DFT-PBE gives Ta3Nb4VC5N3 in Cm (remark: doubtful: it includes the strain energy of another functional's geometry) an E_mix (ref. Ta3Nb4VN8 and Ta3Nb4VC8, both Cm) of -21.73 meV/atom.
DFT-PBE predicts that Ta3Nb4VC2N6 in Cm (remark: doubtful: it includes the strain energy of another functional's geometry) has an E_mix (ref. Ta3Nb4VN8 and Ta3Nb4VC8, both Cm) of -28.31 meV/atom.